| formula | space group | case | theory | remark | result |
|---|---|---|---|---|---|
| Ag2BeSiTe2Se2 | C2 | - | DFT (LDA) | - | optical absorption threshold at 10 per micron 1.912 eV; reflectance at 589 nm 37.69 %; n at 589 nm 3.903; imaginary refractive index (589 nm) 1.009; n at 193 nm 1.685; imaginary refractive index (193 nm) 2.079 |
| AuAgSb | F-43m | (110) surface, 4.5 Å film | r2SCAN+SOC | - | D(E) averaged from about 0.2 eV below to about 0.2 eV above E$_{F}$ 0.505 states/eV per atom |
| CaLa6Te8 | I4/mmm | neutral La vacancy, 30-atom cell, from the pure elements | DFT (PBEsol) | - | formation energy E$_{f}$ 2.64 eV |
| Pd$_{3}$Ni$_{3}$Ag$_{2}$AuIn$_{6}$ | R3 | - | DFT (PBEsol) | - | ΔH$_{f}$ -0.24 eV/atom |
| Fr$_{2}$GeAs$_{2}$ | Ibam | - | DFT (PBEsol) | - | ΔH$_{f}$ -0.37 eV/atom |
| ZnN$_{6}$ | C2 | - | DFT (PBEsol) | - | polycrystalline shear modulus in the Voigt-Reuss-Hill approximation 7.43 GPa; Hill Young's modulus E$_{H}$ 19.41 GPa; isotropic Poisson ratio (VRH) 0.307 |
| IrGaS | Pmn21 | - | DFT (r2SCAN) | - | a-axis lattice constant 2.924 angstrom; lattice constant b 5.437 angstrom; length of lattice vector c 6.149 angstrom |
| BeTl2GeTe4 | I-42m | (001) surface, 16.4 Å film | DFT (LDA) | - | CBM depth below vacuum 4.69 eV |
| (110) Rh$_{2}$CoSe$_{6}$ surface | C2/m | 14.3 Å film | DFT (PBEsol) | - | surface formation energy 1.26 J m-2 |
| (010) Cs$_{2}$SrZn$_{2}$Se$_{4}$ surface | C2/m | 6.3 Å film | MS0 | - | ionization potential 3.61 eV |
| ordered Sn$_{0.5}$Ge$_{0.5}$InP$_{2}$ | Fmm2 | neutral germanium vacancy defect, 32-atom cell | DFT (PBEsol) | - | D(E) averaged from about 0.4 eV below to about 0.4 eV above E$_{F}$ 0.167 states/eV per atom |
| YFeCrSi2 | I-4m2 | (100) surface, 7.7 Å film | DFT (PBEsol) | - | net spin moment 0.67 Bohr magnetons per atom |
| Ti$_{6}$CuRhPt$_{4}$ | I4/mmm | - | r2SCAN+SOC | - | ΔH$_{f}$ -0.77 eV/atom |
| Hf$_{3}$Zr$_{3}$GaBi$_{2}$ | P$\bar{6}$2m | - | rev-vdW-DF2 | doubtful: it includes the strain energy of another functional's geometry | ΔH$_{f}$ -0.40 eV/atom |
| Ir$_{2}$PtNiAl$_{4}$ | P4mm | - | MACE-MPA-0 (machine-learned potential) | without LO-TO splitting | top zone-centre optical mode 379 cm-1 |
| ordered PbS$_{0.625}$Se$_{0.375}$ | P$\bar{1}$ | neutral sulfur vacancy defect (site 2 of 3), 32-atom cell, from the pure elements | DFT (PBEsol) | - | formation energy E$_{f}$ 2.01 eV |